Computed values

- Zr2MnPd9 (P4/mmm): r2SCAN meta-GGA states at the Fermi level 0.27 per eV per atom
- Na2LiAu3 (P63/mmc): r2SCAN meta-GGA states at the Fermi level 0.25 per eV per atom
- HgMnSe2 (R-3m): r2SCAN+rVV10 states at the Fermi level 0.16 per eV per atom
- SrRh2Ir (R-3m): r2SCAN meta-GGA states at the Fermi level 1.06 per eV per atom
- In5Ga4Bi2 (C2/m): r2SCAN meta-GGA states at the Fermi level 0.34 per eV per atom
- Y4N3 (R-3m): r2SCAN+rVV10 states at the Fermi level 0.22 per eV per atom
- TaFe2Pt (I-4m2): r2SCAN meta-GGA states at the Fermi level 0.66 per eV per atom
- Y3Ga2 (P4/mbm): r2SCAN meta-GGA states at the Fermi level 0.77 per eV per atom
- YbAuZn (Pnma): r2SCAN meta-GGA states at the Fermi level 0.77 per eV per atom
- CuCd2InSe4 (Cm): r2SCAN+rVV10 states at the Fermi level 0.005 per eV per atom
- cubic antiperovskite Ba3SnN: r2SCAN+rVV10 states at the Fermi level 1.14 per eV per atom
- half-Heusler NiZnSb: r2SCAN meta-GGA states at the Fermi level 0.36 per eV per atom